DFT results

crystal	symmetry	method	remark	result
RhPdAs	P4/nmm	PET-MAD-S 1.6 (machine-learned potential)	without LO-TO splitting	maximum zone-center phonon frequency (no LO-TO splitting) 293 cm^-1
magnesium cadmium zinc oxide (Mg₂CdZnO₄)	R3m	evGW0@r2SCAN	-	theoretical electronic band gap 3.54 eV